tetragonal ordered BeTe0.75Se0.25 in #121 by r2SCAN => ΔHf -0.56 eV per atom
Cs3SbH2 in P-1 by r2SCAN => ΔHf -0.37 eV per atom
tetragonal scandium carbide (ScC) in #139 by r2SCAN => ΔHf -0.19 eV per atom
trigonal titanium tin oxide (Ti2SnO6) in #162 by r²SCAN+U => ΔHf -2.81 eV per atom
monoclinic yttrium iridium silicide (Y2Ir2Si) in #15 by r2SCAN => ΔHf -1.04 eV per atom
C15 NaPt2 in Fd-3m by r2SCAN => ΔHf -0.45 eV per atom
orthorhombic sodium silver oxide (NaAg3O2) in #72 by r2SCAN => ΔHf -0.57 eV per atom
Zn3V2O8 in Cmce by r2SCAN => ΔHf -2.15 eV per atom
MgCu4Sn-type GdMgNi4 by r2SCAN => ΔHf -0.31 eV per atom
trigonal strontium niobium oxide (Sr5Nb4O15) in #165 by HSE06 => ΔHf -3.03 eV per atom
orthorhombic SbO2 in #33 by r2SCAN => ΔHf -1.50 eV per atom; vs measured: formation enthalpy -214 kcal/mol for Sb2O4 (orthorhombic, 298 K)
cubic Y4AuGa12 intermetallic in #229 by r2SCAN => ΔHf -0.59 eV per atom